First-principles data

MnPtSe2S2 (P2/m) by HSE06 (remark: not the ground state) → computed band gap 0.00 eV
ScTi<sub>2</sub>PtN (I4/mcm, no. 140), (100) surface plane, thickness t = 11.4 Å by optB88-vdW → computed band gap 0.00 eV
Cu2Co2TiSnSe8 (C2/m) by HSE06 (remark: doubtful) → computed band gap 0.27 eV
ordered Cs<sub>0.5</sub>Rb<sub>0.5</sub>Na<sub>2</sub>P (Pmm2, no. 25) by PBEsol → computed band gap 0.23 eV
Hf<sub>2</sub>NbVN<sub>4</sub> (Cm, no. 8) by HSE06 → computed band gap 0.00 eV
WPd<sub>2</sub> (Immm, no. 71), (100) surface plane, thickness t = 4.1 Å by r2SCAN+SOC → computed band gap 0.00 eV
V<sub>5</sub>Al<sub>3</sub> (I-4m2, no. 119), (100) surface plane, thickness t = 5.5 Å by HSE06 → computed band gap 0.00 eV
CdAlAsSe (R3m) by OFR2 → computed band gap 1.32 eV
CoNi<sub>3</sub>Cu<sub>2</sub> (P4mm, no. 99), (110) surface plane, thickness t = 5.2 Å by PBEsol → computed band gap 0.00 eV
BaAg<sub>2</sub>Zn<sub>2</sub> (I4/mmm, no. 139) by HSE06 → computed band gap 0.00 eV
Ba<sub>3</sub>CaMg (Cmcm, no. 63), (001) surface plane, thickness t = 9.3 Å by HISS → computed band gap 0.00 eV
Ga<sub>2</sub>AlAs<sub>3</sub> (Cc, no. 9), (010) surface plane, thickness t = 3.5 Å by HSE06 → computed band gap 2.78 eV
ordered Mg<sub>0.5</sub>Hg<sub>0.5</sub>Se (Pmn2<sub>1</sub>, no. 31) by HSE12s → computed band gap 1.41 eV
HfTaSe<sub>2</sub>Te<sub>2</sub> (P2/m, no. 10), sheet, number of layers: 2 by HSE06+D3(BJ) → computed band gap 0.00 eV
Zr<sub>2</sub>CoPtCu<sub>2</sub>Al<sub>2</sub> (P-4m2, no. 115) by r2SCAN+rVV10 → computed band gap 0.00 eV
BaCaZn4O6 (C2/m) by TM → computed band gap 1.32 eV
BaPdO<sub>3</sub> (P6<sub>3</sub>mc, no. 186) by HISS → computed band gap 4.32 eV
SrTcO<sub>3</sub>, (110) film, thickness ≈ 10 Å, indices referred to the ordered cell, Se substituted for the outermost O by TASK → computed band gap 0.43 eV
AlB<sub>2</sub>P<sub>2</sub>As (C2, no. 5), (100) surface plane, thickness t = 5.1 Å by r2SCAN+SOC → computed band gap 0.28 eV
MgPdGa (Pnma, no. 62), (100) surface plane, thickness t = 8.7 Å by HSEsol → computed band gap 0.00 eV
WMo<sub>2</sub>Si<sub>6</sub> (Fmmm, no. 69), (010) surface plane, thickness t = 7.8 Å by WC → computed band gap 0.00 eV
Pt<sub>2</sub>Cu<sub>13</sub> (P-1, no. 2), (100) surface plane, thickness t = 10.6 Å by PBEsol → computed band gap 0.00 eV
Ag2Au6Ga2Sb (Cm) by HSE06 → computed band gap 0.00 eV
Sc6GeS5 (C2/m) by HSE12s → computed band gap 0.00 eV